Task: estimate the AMSET without the carriers' screening of phonons (r2SCAN's bands fitted to HSE06's, with spin-orbit coupling) result for tetragonal CuAu3Ga2Al2Te8 in P-4, #81 (temperature: 900, bands: hse06, carriers: holes, doping: 19).
Answer: μh (AMSET, 900 K) 32 cm²/Vs, AMSET hole mobility along the second-best axis at 900 K 31 cm²/Vs, relative contribution of polar optical phonons to hole scattering in the pure crystal at 900 K 94 %, intrinsic hole–polar-phonon scattering rate at 900 K 92.6 per ps, hole drift mobility μ computed using AMSET at a carrier density of 10¹⁹ cm⁻³ and 900 K 28 cm²/Vs and p-type conductivity at p = 10¹⁹ cm⁻³ and 900 K (AMSET) 45 S/cm

Q: What does DFT (r2SCAN) give for orthorhombic YGe4 in Cmmm, #65?
A: The cell volume per atom is 20.4 Å³/atom.

Q: What does DFT (r2SCAN) give for rhombohedral BaBi6O in R-3m, #166?
A: The K0 is 26 GPa.

Task: estimate the DFT (r2SCAN) result for Mo4TcSi3 in I4/mcm.
Answer: K0 262 GPa

Task: estimate the r2SCAN+rVV10 result for tetragonal Mg2IrAuSb2 in P-4m2, #115.
Answer: net magnetization 0.00 μB/atom

Task: estimate the r2SCAN0 result for rhombohedral Sr3Lu4O9 in R32, #155.
Answer: calculated bandgap energy 5.74 eV

Task: estimate the anisotropic Eliashberg theory in r2SCAN result for TiAl5 in P2/m (spin-orbit: if heavy).
Answer: anisotropic Migdal–Eliashberg critical temperature Tc (r²SCAN, SOC-corrected where applicable) 0.3 K

Q: What does hybrid DFT (HSE06) give for trigonal BaLa2GeTe2 in P-3m1, #164?
A: The highest Γ-point phonon frequency without LO–TO splitting (HSE06) is 169 1/cm, the integrated molar absorption coefficient of the strongest IR line at the HSE06 level is 1144 km/mol per formula unit, the summed intensity of all IR-active modes per unit volume with the HSE06 hybrid functional is 12.93 km/mol per Å³ and the fraction of the total IR intensity in the strongest line (HSE06) is 41 %.

Task: estimate the r2SCAN+rVV10 result for orthorhombic GaAl4Sb5 in Imm2, #44.
Answer: cell volume per atom 29.0 Å³/atom

Task: estimate the DFT (r2SCAN) result for Ti2O3F2 in C2.
Answer: ρ 3.90 g/cc, energy above the lowest-energy combination of other phases 49 meV/atom and cohesive energy 6.21 eV atom⁻¹

Task: estimate the hybrid DFT (HSE06) result for tetragonal MgZn3Se4 in I-42m, #121.
Answer: calculated minimum vertical gap between the valence and conduction bands 2.68 eV

Task: estimate the DFT (r2SCAN) result for the orthorhombic perovskite CaVO3 (100) surface.
Answer: work function 4.09 eV

Q: What does DFT (r2SCAN) give for orthorhombic ScTaO4 (scandium tantalate) in Cmmm, #65?
A: The cell volume per atom is 11.9 Å³/atom.

Task: estimate the r2SCAN+U result for Pb2MnUO6 in R3.
Answer: ρ 9.07 g/cc

Task: estimate the DFT (r2SCAN) result for cubic Gd3ScO in Pm-3m, #221.
Answer: E_form -1.17 eV atom⁻¹

Task: estimate the DFT (r2SCAN) result for tetragonal ScAu4 in I4/m, #87.
Answer: K0 144 GPa